Calculated properties

At the PBEsol level, the zirconium gallium nitride Zr₂GaN [R3m, rhombohedral] shows an elastic Debye temperature of 486.4 K. According to SevenNet-0 (machine-learned potential), NaBaAgGeSe₄ [I-4, tetragonal] has a lowest optical phonon at the zone centre (negative if imaginary) of 30.35 cm⁻¹. According to HSE06, the Cr-Cu compound CrCu₃ [Fm-3m, cubic] (remark: not the ground state; without LO-TO splitting) has a highest zone-center phonon frequency of 233 cm⁻¹. At the rVV10 level, PtSe₆Br₂ [P-1, triclinic] shows a lowest optical phonon at the zone centre (negative if imaginary) of 47.58 cm⁻¹. According to optB88-vdW, Pb₃Sn₂Se₂Te₃ [R3m, rhombohedral] (remark: doubtful: the gap is so narrow that the bands may be inverted) has a hole mass (harmonic mean over directions) of 0.075 m_e. According to MS-B86bl, the Ba-Ag-Au-Zn compound BaAg₂AuZn [I4mm, tetragonal] (remark: doubtful: it includes the strain energy of another functional's geometry) has a formation energy of -0.31 eV per atom. At the HSE06 level, the Pd-Au-In compound PdAuIn₂ [P4/mmm, tetragonal] shows a formation energy of -0.42 eV per atom. According to SevenNet-l3i5 (machine-learned potential), Mg5HgO6 [C2/m] has a shear modulus (Hill average) of 67.67 GPa, a Young's modulus (Hill average) of 176.1 GPa, a Poisson's ratio (Hill average) of 0.301, a longitudinal speed of sound in a polycrystal of 6.633 km/s, a transverse speed of sound in a polycrystal of 3.537 km/s and an elastic Debye temperature of 533.9 K. At the BEEF-vdW level, SrPt2Cu3 [P6/mmm] (on the lattice of SrPt2Au3) shows a lowest optical phonon at the zone centre (negative if imaginary) of 28.99 cm⁻¹. According to LDA+SOC, sodium thioantimonate (Na₃SbS₄) [P-43m, cubic] has a mean electron effective mass of 0.37 electron masses. According to r²SCAN, Ca₂SSe [R-3m, rhombohedral] (uniaxial ε_[0001] = +1.5%, ε_⊥ = 0) has a mean distance to the nearest neighbour of 2.909 Å, a shortest distance from Ca to its first shell of neighbours of 2.892 Å and a longest distance from Ca to its first shell of neighbours of 2.961 Å. At the PBEsol level, AuCu3-type YTl₃ [Pm-3m, cubic] shows an elastic constant C44 of 25.06 GPa, a Poisson's ratio (Hill average) of 0.337, a longitudinal speed of sound in a polycrystal of 2.734 km/s, a transverse speed of sound in a polycrystal of 1.354 km/s and an elastic Debye temperature of 153.7 K.